First-principles data

compound  symmetry  case  functional  remark  result
C19H14F2O5  #2  -  r²SCAN+rVV10  -  volume 9 Å³ per atom
AcHgH2F8  #2  -  r²SCAN shifted to the HSE06 gap  -  refractive index at long wavelengths 1.73; electronic permittivity 2.98; refractive index at 589 nm 2.03; birefringence at long wavelengths 0.274; birefringence at 589 nm 0.512; onset of direct absorption at 1 per μm 2.18 eV
Zr2Zn intermetallic  #63  -  r²SCAN  -  interband ε2 (3 eV) 15; interband ε2 (5 eV) 8.3
calcium rhodium iridium silicide (CaRhIrSi2)  #119  Mössbauer signal from 193Ir nuclei  r²SCAN  -  isomer shift against Ir metal (Ir) 0.06 mm/s
Fe5Co6Al intermetallic  #71  -  r²SCAN  metallic, and in good metals electrons carry most of the heat  bulk over shear modulus 1.64; longitudinal sound speed 6.75 km/s; transverse sound speed 3.91 km/s; mean sound speed 4.34 km/s; Debye temperature 573 K; minimum lattice thermal conductivity 1.6 W/(m K)
MgRuSn intermetallic  #74  -  r²SCAN  -  colour CIELAB (L*) 70; colour CIELAB (a*) -3; colour CIELAB (b*) 6; colour CIELAB (C*) 6
KBiPdCl6  P312  -  r²SCAN+rVV10  -  formation energy -1.3 eV per atom
strontium gold oxide (SrAu2O2)  #141  -  r²SCAN+SOC  -  r2SCAN gap with the coupling 1.36 eV
lithium strontium nickel nitride (Li3Sr3Ni4N4)  #71  -  r²SCAN  -  plasma frequency 2.67 eV; rms Fermi velocity 3.36 ×10⁵ m/s; resistivity times mean free path 24.9 ×10⁻¹⁶ Ω m²; lowest plasma frequency 0.48 eV; highest plasma frequency 4.51 eV; resistivity times mean free path along best axis 8.84 ×10⁻¹⁶ Ω m²
AgGaAl intermetallic  #12  -  r²SCAN  -  nearest neighbours (Ga–Al) 2.69 Å; nearest neighbours (Ag–Ga) 2.70 Å
AuIn2Te  R-3m  -  r²SCAN+rVV10  -  mean Bader basin volume (Au) 27.2 Å³; mean Bader basin volume (In) 20.6 Å³; mean Bader basin volume (Te) 34.7 Å³
hafnium nickel copper phosphide (Hf4NiCuP2)  #6  -  r²SCAN  -  theoretical band gap 0.0 eV
nickel copper germanide (Ni3Cu2Ge)  #65  -  r²SCAN  -  reflectance (450 nm) 53 %; reflectance (550 nm) 63 %; reflectance (633 nm) 64 %; reflectance (650 nm) 64 %
gold tin antimonide (Au4Sn2Sb)  #11  -  r²SCAN  -  mean Bader basin volume (Au) 22.0 Å³; mean Bader basin volume (Sn) 20.3 Å³; mean Bader basin volume (Sb) 24.9 Å³
NaCrGe2Cl8  #2  -  r²SCAN+U+rVV10  -  hole mass within layers 3.2 m_e; hole density of states mass 3.8 m_e; effective density of valence states at 300 K 1.9e+20 per cm³; distance to the next valence band of its spin 0.09 eV; distance to the valence top of the other spin 0.01 eV
Zr4GeAs  P4/mcc  -  r²SCAN  -  electrons per atom (filled shells, Zr 4d) 3.1; band centre from the Fermi level (filled shells, Zr 4d) -1.75 eV; electrons per atom (filled shells, Ge 4s) 1.3; band centre from the Fermi level (filled shells, Ge 4s) -9.14 eV; electrons per atom (filled shells, Ge 4p) 3.0; band centre from the Fermi level (filled shells, Ge 4p) -3.13 eV